Simulation summary

tetragonal CaPd$_{2}$GeSi (#107); r²SCAN+SOC; average DOS within approximately ±0.2 eV of the Fermi level: 0.496 states/eV per atom
La2PdGa10, (101) film, about 13 Å thick (on the ordered crystal's own axes), with In for the outermost Ga; hybrid DFT (HSE06); average DOS within approximately ±0.2 eV of the Fermi level: 0.258 states/eV per atom
trigonal NiSiP$_{2}$ (#156), (11$\bar{2}$0) surface, 8.6 Å film; DFT (PBEsol); average DOS within approximately ±0.2 eV of the Fermi level: 0.405 states/eV per atom
Ba2YS3, (10-10) film, about 14 Å thick (on the ordered crystal's own axes), with Ca for the outermost Ba; hybrid DFT (HSE06); average DOS within approximately ±0.2 eV of the Fermi level: 0.277 states/eV per atom
trigonal NiAuAgIn$_{2}$ (#156), (11$\bar{2}$0) surface, 4.4 Å film; hybrid DFT (HSE06) (remark: doubtful); average DOS within approximately ±0.2 eV of the Fermi level: 0.396 states/eV per atom
tetragonal Ni$_{2}$AuZn (#119), (100) surface, 5.6 Å film; BLYP; average DOS within approximately ±0.2 eV of the Fermi level: 1.248 states/eV per atom
tetragonal Ir$_{4}$Co$_{5}$ (#139); DFT (PBEsol); average DOS within approximately ±0.2 eV of the Fermi level: 1.406 states/eV per atom; electron spin polarization in an energy window around E$_{F}$: -5.66 %; largest local magnetic moment (spin contribution): 1.181 Bohr magnetons
tetragonal MoMn$_{2}$Al (#123); DFT (r2SCAN) (remark: doubtful); average DOS within approximately ±0.2 eV of the Fermi level: 0.594 states/eV per atom; mean Fermi velocity ⟨v$_{F}$⟩: 3.317 10⁵ m/s; electron spin polarization in an energy window around E$_{F}$: 40.35 %; shear modulus (VRH average): 59.18 GPa; Hill-averaged Young's modulus: 152.4 GPa; elastic tensor component C$_{11}$: 156.7 GPa
tetragonal ZrVGe (#139), (001) surface, 14.4 Å film; DFT (LDA); average DOS within approximately ±0.2 eV of the Fermi level: 0.694 states/eV per atom
Pd5Sn (C2/m), (010) surface, 8.0 Å film; hybrid DFT (HSE06); average DOS within approximately ±0.2 eV of the Fermi level: 0.369 states/eV per atom
monoclinic Si$_{2}$CGe (#12), (010) surface, 5.3 Å film; DFT (PBEsol); average DOS within approximately ±0.2 eV of the Fermi level: 0.298 states/eV per atom
tetragonal Ta$_{2}$MnFe (#123); hybrid DFT (HSE06); average DOS within approximately ±0.2 eV of the Fermi level: 0.424 states/eV per atom; electron spin polarization in an energy window around E$_{F}$: 64.54 %; largest local magnetic moment (spin contribution): 2.039 Bohr magnetons
Au2Ag (Pnma), (100) surface, 5.8 Å film; DFT (PBEsol); average DOS within approximately ±0.2 eV of the Fermi level: 0.309 states/eV per atom
tetragonal IrPd$_{2}$Zn$_{5}$ (#139), (100) surface, 7.8 Å film; BLYP (remark: doubtful); average DOS within approximately ±0.2 eV of the Fermi level: 0.414 states/eV per atom
Sc2HfPd3Ge3 (Amm2); DFT (PBEsol); average DOS within approximately ±0.2 eV of the Fermi level: 0.630 states/eV per atom
monoclinic HfTa$_{2}$MoC$_{4}$ (#12), (010) surface, 4.7 Å film; HSE12+SOC; average DOS within approximately ±0.2 eV of the Fermi level: 0.319 states/eV per atom
hexagonal Ti$_{4}$C$_{2}$SbP (#187); r²SCAN+SOC; average DOS within approximately ±0.2 eV of the Fermi level: 0.481 states/eV per atom
tetragonal Zr$_{2}$TiAu (#123); DFT (r2SCAN); average DOS within approximately ±0.2 eV of the Fermi level: 0.840 states/eV per atom; mean Fermi velocity ⟨v$_{F}$⟩: 2.578 10⁵ m/s
Ta3W2Mo3 (Immm), (010) surface, 11.2 Å film; DFT (LDA) (remark: doubtful); average DOS within approximately ±0.2 eV of the Fermi level: 0.610 states/eV per atom
monoclinic CaAgGe$_{2}$ (#11), (010) surface, 4.2 Å film; hybrid DFT (HSE06); average DOS within approximately ±0.2 eV of the Fermi level: 0.548 states/eV per atom
rhombohedral Nb$_{3}$W$_{2}$Mo$_{2}$ (#166); optPBE-vdW; average DOS within approximately ±0.2 eV of the Fermi level: 0.540 states/eV per atom
tetragonal ZrCuGeAs (#129), (100) surface, 7.4 Å film; optPBE-vdW; average DOS within approximately ±0.2 eV of the Fermi level: 0.549 states/eV per atom
ZrCo4P2 (P42/mnm), (001) surface, 3.5 Å film; DFT (r2SCAN); average DOS within approximately ±0.2 eV of the Fermi level: 0.430 states/eV per atom; electron spin polarization in an energy window around E$_{F}$: -97.99 %; largest local magnetic moment (spin contribution): 1.688 Bohr magnetons
layered perovskite Sr2RuO4 (I4/mmm), (100) surface, 3.8 Å film; DFT (r2SCAN); average DOS within approximately ±0.2 eV of the Fermi level: 0.705 states/eV per atom